The band of the torsion of OH bonded to Si (one mode per cell) at the reacting site after the step Ge-O-H* + Hf(NMe2)4 → Ge-O-Hf(NMe2)3* + HNMe2 (earlier: GeCl4 binds at O-H and loses Cl as HCl, then H2O replaces the grafted group's Cl with OH, releasing HCl (three times)) on hydroxylated α-cristobalite SiO2(101) (single silanols, 4.9 OH/nm²) (cell area 1.6 nm²) was studied in PBEsol (remark: not checked against measurements; the product may have lower forms; rough, from few k-points), where its total in-plane IR intensity per cell (both components added) equals 18 km/mol.
Within PBEsol, the band of the free N-H stretch of weakly hydrogen-bonded NH2 bonded to Si (one mode per cell) at the reacting site before the step N-HfCl2(NH2)* + NH3 → N-HfCl(NH2)2* + HCl (earlier: HfCl4 binds at N-H and loses Cl as HCl, then NH3 replaces the grafted group's Cl with NH2, releasing HCl) on β-Si3N4(0001) with 6.0 NH2 and 6.0 NH per nm² (1.5 nm² cell) (remark: not checked against measurements) is found to have an absolute IR intensity A per cell (E-field perpendicular to the surface) of 2.0 km/mol.
Within PBEsol, the band of the symmetric C-H stretch of CH3 bonded to three Ru (one mode per cell) at the reacting site after the step InMe3 → InMe2* + Me* on clean Ru(0001) (cell area 1.0 nm²) (remark: not checked against measurements; the product may have lower forms) is found to have an absolute IR intensity A per cell (E-field perpendicular to the surface) of 0.0 km/mol.
The band of the bend of SnH bonded to three Si (2 modes per cell) at the reacting site before the step H* + H* → H2(g) (at neighbouring atoms of two dimers in one row (Si-H and Sn-H)) on hydrogen-terminated Si(001) 2×1 surface (cell area 2.4 nm²) was studied in PBEsol (remark: not checked against measurements; rough, from few k-points), where its total in-plane IR intensity per cell (both components added) equals 590 km/mol.
Within PBEsol, the band of the antisymmetric C-H stretch of CH3 bonded to Si (6 modes per cell) at the reacting site after the step O-H* + SiMe3(NMe2) → O-SiMe3* + HNMe2 on a-InGaZnO4 surface at a coverage of 6.9 OH/nm² (cell area 1.2 nm²) (remark: not checked against measurements; one small patch, and a learned potential made the glass; the product may have lower forms) is found to have an absolute IR intensity A per cell (E-field perpendicular to the surface) of 11 km/mol.
The band of the O-H stretch of OH bonded to Hf (one mode per cell) at the reacting site before the step O-H* + Ru(EtCp)(dmpd) → O-Ru(EtCp)* + Hdmpd (dmpd = 2,4-dimethylpentadienyl) on hydroxylated monoclinic HfO2(-111) with terminal and bridging OH densities of 2.3 and 2.3 nm⁻² respectively (cell area 1.3 nm²) was studied in rev-vdW-DF2 (remark: not checked against measurements), where its absolute IR intensity A per cell (E-field perpendicular to the surface) equals 12 km/mol.